SevenNet-l3i5 (machine-learned potential) predicts that HfTiH2 [Pm] has a G$_{VRH}$ of 21.50 GPa, an aggregate Young's modulus Y (VRH) of 61.25 GPa and a highest Gamma-point phonon wavenumber of the calculated cell of 1845 cm⁻¹.
PET-MAD-S 1.6 (machine-learned potential) predicts that the point defect $\mathrm{In_{Sn}}$ (next to 4 Hf, 4 Ni and 2 Ti) in Hf1 Ni2 Sn2 Ti1 [Pmn2$_1$] (1 out of 8) has a substitution energy of 0.7 eV.
DFT-PBE predicts that the (001) surface of cubic Na3SbSe4 [I-43m] (11.1 Å film) (remark: doubtful: it includes the strain energy of another functional's geometry) has a surface energy γ of 0.2 J/m2.
PW91 predicts that Fe4 Pd1 Pt3 [Cmmm] has a density of states N(E) averaged over approximately E$_F$ ± 0.4 eV of 0.760 states/eV per atom, a spin polarization near the Fermi level of -44.64 % and a largest local magnetic moment (spin contribution) of 2.976 μB.